formula, symmetry, system, theory, remark, result
rhombohedral Au1 Ca2 Pd3, #166, "(0001) face, slab: large", RPBE, -, adsorption energy of CO by RPBE -1.62 eV
rhombohedral La3 Pt2, #148, "(10-11) face, slab: large", RPBE, -, adsorption energy of CO by RPBE -2.098 eV
Rb3Pt4Tl4, I-43m, (110) surface, RPBE, relaxed again to a volume 11% larger than its try's, adsorption energy of CO by RPBE -1.74 eV; adsorption energy of COOH by RPBE -1.80 eV; adsorption energy of CO less that of COOH by RPBE 0.06 eV
PtSe, P42/mmc, -, RPBE, −1.10 eV on another face, adsorption energy of CO by RPBE -1.56 eV